First-principles data

- Ir (space group Fm-3m), cleavage through a sheet of interstitial He in the (111) plane, 3.91 He per nm² or 1 per 4 primitive cells of the plane, neutral cell, cut between atomic planes 2.22 Å apart: PBEsol on rescaled r2SCAN geometries (remark: not checked against measurements) change in the relaxed work of separation per He atom (its segregation energy from the crystal to the new surface, negative if it embrittles) -6.42 eV, relative change in the relaxed work of separation (from the pure crystal's) -76.0 %, relaxed work of separation (both faces together) 1.277 J/m²